Calculated properties

DFT (PBEsol) run on scandium aluminate (C2/m, No. 12) finished: calculated bandgap = 4.16 eV